* [MoF2(OH)2(H2O)2]⁻(aq), six-coordinate octahedral, total spin 3/2: ωB97M-V/SMD//B3LYP-D4 with 12 explicit outer waters total charge on the outer waters from IAO population analysis -0.30 e
* [NbOF(OH)4]²⁻ in aqueous solution, octahedrally coordinated, singlet spin state: ωB97M-V/SMD//B3LYP-D4 with 12 explicit outer waters total charge on the outer waters from IAO population analysis -0.57 e
* aqueous [Si(C2H2O3)(OH)3]⁻, trigonal bipyramidal, singlet, ligand bound by 1 alcohol O and 1 carboxyl O; ligand, in any protonation state: glycolate: ωB97M-V/SMD//B3LYP-D4 with 12 explicit outer waters total charge on the outer waters from IAO population analysis -0.19 e
* [Ni(SO4)(OH)(H2O)4]⁻(aq), octahedral, triplet, ligand bound by 1 sulfuryl O; ligand, in any protonation state: sulfate: ωB97M-V/SMD//B3LYP-D4 with 12 explicit outer waters total charge on the outer waters from IAO population analysis -0.30 e
* [Cu(C4H2O4)(H2O)3] in water, square pyramidal, doublet, ligand bound by 2 carboxyl O; ligand, in any protonation state: maleate: ωB97M-V/SMD//B3LYP-D4 with 12 explicit outer waters total charge on the outer waters from IAO population analysis 0.05 e
* aqueous species Ru(C5H7O2)(H2O)4²⁺, octahedral, doublet, ligand bound by 2 carbonyl O; ligand, in any protonation state: acetylacetonate: ωB97M-V/SMD//B3LYP-D4 with 12 explicit outer waters total charge on the outer waters from IAO population analysis 0.63 e
* [Zn(H3SiO4)(OH)(H2O)4] in water, octahedral, singlet, ligand bound by 1 O, protonated at O ×3; ligand, in any protonation state: silicate: ωB97M-V/SMD//B3LYP-D4 with 12 explicit outer waters total charge on the outer waters from IAO population analysis 0.02 e
* aqueous [Au(C3H4N2)(H2O)3]³⁺, square planar, singlet, ligand bound by 1 ring N, protonated at ring N; ligand, in any protonation state: pyrazole: ωB97M-V/SMD//B3LYP-D4 with 12 explicit outer waters total charge on the outer waters from IAO population analysis 0.96 e